First-principles data

Pt3Si [C2/m]
functional: r2SCAN
magnetization M: 0.00 Bohr magnetons per atom

GdFe3(BO3)4 [P3121]
functional: r²SCAN+U
magnetization M: 0.00 Bohr magnetons per atom

HAsO2 (metaarsenous acid) [Pna21]
functional: r2SCAN
ε_∞ (polaron model input): 2.74

K3AuTe [Pnma]
functional: G0W0 with spin-orbit coupling
computed energy gap: 3.11 eV

Tb3P2S [Immm]
functional: r²SCAN+rVV10
remark: 4f moments left out
magnetization M: 0.00 Bohr magnetons per atom

Y2Zr3Ge4 [Pnma]
functional: r²SCAN+rVV10
maximum local magnetic moment: 0.32 μ_B
saturation magnetization: 0.09 T
absolute DOS spin polarization at E_F: 11 %
energy of the lowest non-ferromagnetic order relative to the ferromagnetic state: 6 meV per magnetic atom

NaLi2Sb [Fm-3m]
functional: HSE06
computed E_g^dir: 2.47 eV
computed SOC-corrected band gap: 1.02 eV

Ge3TeSe2 [P-3m1]
functional: r²SCAN+rVV10
computed energy gap: 0.00 eV

Cu2HgGeTe2S2 [C2], (11-1) surface
functional: r²SCAN+rVV10
specific surface energy: 0.53 J/m²

LiMn3O(PO4)3 [P21/m]
functional: r²SCAN+U
maximum local magnetic moment: 3.44 μ_B
saturation magnetization: 0.00 T
energy of the lowest non-ferromagnetic order relative to the ferromagnetic state: -2 meV per magnetic atom

Y4BSe3 [Cmmm]
functional: r2SCAN
mean atomic volume: 23.1 Å³/atom

KBiO2 [C2/c], gap: HSE06, wavelength: 589, thickness: 500
functional: r²SCAN with independent particles and HSE06's gap, at long wavelengths
static refractive index in the independent-particle approximation: 1.99
Δn(ω→0) in the IPA: 0.166